{"compound": "OH-terminated amorphous HfO2 (6.7 OH nm⁻²)", "system": "reaction O-[C3H9Si]* + GaCl3 → O-GaCl2* + [C3H9Si]Cl at a full inhibitor layer of (dimethylamino)trimethylsilane (bound by SiMe3(NMe2) + H* → SiC3H9* + C2H7N; 2.5 per nm²), 1.19 nm² surface unit cell, gas-phase pressure of 10 Pa", "method": "transition-state theory on HSE06-D3(BJ)//r2SCAN+rVV10", "remark": "not checked against measurements; one patch of a glass that a learned potential made; with estimated vibrations", "log10 of the net rate per site in s⁻¹, ignoring competing reactions (150 °C)": -11.6, "log10 of the net rate per site in s⁻¹, ignoring competing reactions (250 °C)": -6.9, "log10 of the net rate per site in s⁻¹, ignoring competing reactions (350 °C)": -3.7}
{"compound": "TiN(111) capped by 1 ML O in the next-layer N positions, with one in three O bearing H", "system": "reaction O-H* + WCl5 → O-WCl4* + HCl, slab cell with a surface area of 0.93 nm²", "method": "optB88-vdW//r2SCAN+rVV10", "remark": "r2SCAN+rVV10 missed its lab check on barriers; a lower path may exist; crowded by its periodic images; includes a surface proton's move; other bonds change too; the adsorbed molecule is an ion", "activation barrier (from the adsorbed state) [eV]": 1.12}
{"compound": "OH-terminated amorphous SiO2 (4.1 OH nm⁻²)", "system": "reaction CoCp(CO)2 → Co(C5H5)(CO)* + CO (CoCp(CO)2 = dicarbonyl(cyclopentadienyl)cobalt) at a full inhibitor layer of acetic acid (bound by AcOH + OH* → C2H3O2* + H2O; 3.4 per nm²), slab cell with a surface area of 1.45 nm²", "method": "r2SCAN+rVV10", "remark": "not checked against measurements; from a constrained structure, not a true saddle; one patch of a glass that a learned potential made; the slab has a lower form", "transition-state energy (relative to the separated reactants) [eV]": 1.75, "activation barrier (from the adsorbed state) [eV]": 2.43, "shift of the transition-state energy by the inhibitor (inhibited less uninhibited surface, each at its best site) [eV]": 0.49}
{"compound": "Ru(0001) (clean surface)", "system": "reaction C3H8N* + H2O → NMe3 + OH* at a full inhibitor layer of trimethylamine (bound by NMe3 → C3H8N* + ½ H2; 3.2 per nm²), slab cell with a surface area of 1.57 nm²", "method": "rev-vdW-DF2//r2SCAN+rVV10", "remark": "r2SCAN+rVV10 missed its lab check on layers' densities and losses; includes a rearrangement of the surface", "activation barrier (from the adsorbed state) [eV]": 0.98}
{"compound": "W(110) (clean surface)", "system": "reaction [C6H5N]H* + HfCp(NMe2)3 → [C6H5N]Hf(C5H5)(NMe2)2* + HNMe2 (HfCp(NMe2)3 = (cyclopentadienyl)tris(dimethylamido)hafnium) at a full inhibitor layer of aniline (bound by aniline → C6H6N* + ½ H2; 2.7 per nm²), 1.48 nm² surface unit cell, gas-phase pressure of 10 Pa", "method": "transition-state theory on optB88-vdW//r2SCAN+rVV10", "remark": "not checked against measurements; with estimated vibrations", "log10 of the net rate per site in s⁻¹, ignoring competing reactions (150 °C)": -12.3, "log10 of the net rate per site in s⁻¹, ignoring competing reactions (250 °C)": -11.3, "log10 of the net rate per site in s⁻¹, ignoring competing reactions (350 °C)": -10.6}